First-principles data

formula; system; functional; remark; result
bare Ru(0001); "reaction Ru(tmm)(CO)3 → Ru(tmm)(CO)2* + CO* (Ru(tmm)(CO)3 = tricarbonyl(trimethylenemethane)ruthenium) at a full inhibitor layer of 1,2-ethanedithiol (bound by ethanedithiol → C2H5S2* + ½ H2; 3.2 per nm²), 1.57 nm² cell"; optB88-vdW//r2SCAN+rVV10; "not checked against measurements; from a constrained structure, not a true saddle; the inhibitors move aside, over an unknown barrier; the top may be a constrained point on the way into the layer"; "ΔE‡ relative to the separated reactants -0.20 eV; TS energy on the inhibited surface relative to that on the uninhibited surface, each at its best site 2.95 eV"
amorphous HfO2 surface bearing 6.7 OH groups per nm²; "reaction O-H* + HfCp(NMe2)3 → O-Hf(C5H5)(NMe2)2* + HNMe2 (HfCp(NMe2)3 = (cyclopentadienyl)tris(dimethylamido)hafnium) at a full inhibitor layer of 1-octanethiol (bound by OctSH + OH* → C8H17S* + H2O; 4.2 per nm²), 1.19 nm² cell"; optB88-vdW//r2SCAN+rVV10; "not checked against measurements; from a constrained structure, not a true saddle; one patch of a glass that a learned potential made"; "ΔE‡ relative to the separated reactants 12.40 eV; ΔE‡ (from the adsorbed state) 13.38 eV; TS energy on the inhibited surface relative to that on the uninhibited surface, each at its best site 14.14 eV"
clean W(110) surface; "reaction Zr(NMe2)4 → Zr(NMe2)3* + NMe2* (Zr(NMe2)4 = tetrakis(dimethylamido)zirconium) at a full inhibitor layer of butanethiol (bound by BuSH → C4H9S* + ½ H2; 6.1 per nm²), less one molecule per cell,, 1.48 nm² cell"; r2SCAN+rVV10; "not checked against measurements; a surface atom is drawn up, over an unknown barrier; from a constrained structure, not a true saddle; the reference layer relaxed to a lower form"; "ΔE‡ relative to the separated reactants 4.78 eV; ΔE‡ (from the adsorbed state) 5.48 eV; TS energy on the inhibited surface relative to that on the uninhibited surface, each at its best site 8.50 eV"
pristine TiN(100); "reaction [C4H9S]* + CCTBA → [C4H9S]Co2(CO)5(C6H10)* + CO (CCTBA = dicobalt hexacarbonyl tert-butylacetylene) at a full inhibitor layer of butanethiol (bound by BuSH → C4H9S* + ½ H2; 5.6 per nm²), less one molecule per cell,, 1.78 nm² cell"; optB88-vdW//r2SCAN+rVV10; "not checked against measurements; a structure isn't fully relaxed; from a constrained structure, not a true saddle; the reference layer relaxed to a lower form"; ΔE‡ relative to the separated reactants 3.71 eV
clean Cu(111) surface; "reaction [C2H4S2]H* + Ru(EtCp)2 → [C2H4S2]Ru(EtCp)* + EtCpH (Ru(EtCp)2 = bis(ethylcyclopentadienyl)ruthenium) at a full inhibitor layer of 1,2-ethanedithiol (bound by ethanedithiol → C2H5S2* + ½ H2; 6.1 per nm²), 1.48 nm² cell"; rev-vdW-DF2//r2SCAN+rVV10; not checked against measurements; "ΔE‡ relative to the separated reactants 1.04 eV; ΔE‡ (from the adsorbed state) 1.69 eV; ΔE, separated reactants → adsorbed products -0.13 eV; energy of the separated products relative to the separated reactants 1.22 eV"